- monoclinic Y₄SiAsTe₂ (P2/m): r2SCAN+rVV10 real dielectric function ε_1(633 nm) 7.4, ε_2 at 633 nm 9.2
- alpha-MoB2 (P6/mmm): DFT-r2SCAN real dielectric function ε_1(633 nm) -26, ε_2 at 633 nm 29
- monoclinic PdInGa₃ (P2₁/m): DFT-r2SCAN real dielectric function ε_1(633 nm) -21, ε_2 at 633 nm 33
- trigonal LiY₃Rh₂ (P3̄m1): DFT-r2SCAN real dielectric function ε_1(633 nm) -3.6, ε_2 at 633 nm 14
- orthorhombic HfZr₅Ru₆ (Immm): DFT-r2SCAN real dielectric function ε_1(633 nm) 4.6, ε_2 at 633 nm 24
- W6AlGe (Pm-3): DFT-r2SCAN real dielectric function ε_1(633 nm) 12, ε_2 at 633 nm 29
- hexagonal LaIrPt (P6̄m2): DFT-r2SCAN real dielectric function ε_1(633 nm) 9.0, ε_2 at 633 nm 34
- tetragonal W₂Al₅ (P4/mbm): DFT-r2SCAN real dielectric function ε_1(633 nm) -2.5, ε_2 at 633 nm 21
- tetragonal CsRb₂Ag₂Cl₇ (I4/mmm): r2SCAN+rVV10 real dielectric function ε_1(633 nm) 0.13, ε_2 at 633 nm 0.78
- hexagonal SrAg₄Al₆ (P6̄m2): DFT-r2SCAN real dielectric function ε_1(633 nm) -14, ε_2 at 633 nm 23
- YMg4Rh2 (P42/mnm): DFT-r2SCAN real dielectric function ε_1(633 nm) -9.8, ε_2 at 633 nm 18
- trigonal Nb₂W₃Mo₄ (P3̄m1): DFT-r2SCAN real dielectric function ε_1(633 nm) -2.1, ε_2 at 633 nm 27
- monoclinic ordered AgGa₀.₅Al₁.₅ (P2₁/m): DFT-r2SCAN real dielectric function ε_1(633 nm) -15, ε_2 at 633 nm 36
- orthorhombic Cu₆InAl₆ (Immm): DFT-r2SCAN real dielectric function ε_1(633 nm) -16, ε_2 at 633 nm 28
- tetragonal Ni₂Rh₂AsP (P4mm): DFT-r2SCAN real dielectric function ε_1(633 nm) 7.4, ε_2 at 633 nm 24
- monoclinic AgSbTe (C2/m): r2SCAN+rVV10 real dielectric function ε_1(633 nm) -2.1, ε_2 at 633 nm 29
- MgAgAl (Imma): DFT-r2SCAN real dielectric function ε_1(633 nm) -19, ε_2 at 633 nm 31
- Hf2CTe (P63/mmc): DFT-r2SCAN real dielectric function ε_1(633 nm) 0.01, ε_2 at 633 nm 15
- rhombohedral Sr₃Pt₇In₂ (R3̄m): DFT-r2SCAN real dielectric function ε_1(633 nm) -5.5, ε_2 at 633 nm 18
- tetragonal La₂Ni₃AlSn₄ (P4̄m2): DFT-r2SCAN real dielectric function ε_1(633 nm) 2.4, ε_2 at 633 nm 16
- trigonal Sr₆Rh₂Au (P3̄1m): DFT-r2SCAN real dielectric function ε_1(633 nm) -3.8, ε_2 at 633 nm 10
- orthorhombic GeNbS₃ (Pnma): r2SCAN+rVV10 real dielectric function ε_1(633 nm) 4.7, ε_2 at 633 nm 7.5
- orthorhombic La₃Sb₂As (Immm): r2SCAN+rVV10 real dielectric function ε_1(633 nm) 8.5, ε_2 at 633 nm 8.9
- VFeNiRh (Pmmm): DFT-r2SCAN real dielectric function ε_1(633 nm) 3.9, ε_2 at 633 nm 52